Computed values

Formula & System & Functional & Remark & Result \\
\hline
cyclo[CH(SiI$_{3}$)CHCHCHCH]* → cyclo[CH(SiI$_{2}$)CHCHCHCH]* + I* on the Ni/Si-terminated NiSi(010) surface (axes b < a < c) & - & RPBE//rev-vdW-DF2 & not checked against measurements; a bond is so stretched that an adsorbate may be little more than its pieces & ΔE$_{r}$ (each adsorbed species calculated separately) -1.08 eV \\
elementary step Rh(CH$_{2}$CHCH$_{2}$)$_{3}$* → Rh(CH$_{2}$CHCH$_{2}$)$_{2}$* + CH$_{2}$CHCH$_{2}$* on Rh(111) at an I precoverage of 3.8 nm⁻² & cell cross-section 1.57 nm^2 & rev-vdW-DF2 & this method puts whole depositions too far uphill & ΔE$_{r}$ (each adsorbed species calculated separately) -1.92 eV \\
reaction RuO(EtCp)* → RuO* + (EtCp)* on Ru(10-11) & - & RPBE//rev-vdW-DF2 & this method puts whole depositions too far uphill & ΔE$_{r}$ (each adsorbed species calculated separately) 0.37 eV \\
CH$_{3}$C(O)$_{2}$CHC(CH$_{3}$)O(ads) → CH$_{3}$C(O)$_{2}$CHC(CH$_{2}$)O(ads) + H(ads) on the Ir(100) surface & - & RPBE//rev-vdW-DF2 & not checked against measurements & ΔE$_{r}$ (each adsorbed species calculated separately) -0.60 eV \\
pristine monoclinic HfO$_{2}$($\bar{1}$11) & ligand transfer O* + WOF4 → O-WOF3* + F*, which hands F to a top Hf atom (originally bonded to 6 O), 1.31 nm^2 surface supercell & RPBE//r2SCAN+rVV10 & not checked against measurements; the ligand ends on another atom & best-site reaction energy, ΔE$_{r}$, with the separated reactants as the zero of energy -1.15 eV \\
the reaction CH2CHCH2* + O* → CH2CCH2* + OH* on Pt(111) & - & RPBE//rev-vdW-DF2 & not checked against measurements & ΔE$_{r}$ (each adsorbed species calculated separately) 0.21 eV \\
reaction Al(dmap)Cl* → Al(dmap)* + Cl* on Al/Cu-terminated θ-CuAl2(101) & dmap: 1-dimethylamino-2-propoxide & optB88-vdW//rev-vdW-DF2 & this method puts whole depositions too far uphill & ΔE$_{r}$ (each adsorbed species calculated separately) 0.34 eV \\
amorphous SiO2 with 4.1 OH per nm² & reaction O-H* + O-Ni(acac)* → (O)2Ni* + Hacac (later ligand exchange; following O-H* + Ni(acac)2 → O-Ni(acac)* + Hacac; the grafted Ni is bonded to one O, one OH and one Si of the surface), 1.45 nm² cell & r2SCAN+rVV10 & not checked against measurements; a second program differs on some of this step's energies; a structure isn't fully relaxed; its electronic state is in doubt; one patch of a glass that a learned potential made & E$_{rxn}$ to fully separated products 2.94 eV; desorption energy of the gaseous product 2.14 eV \\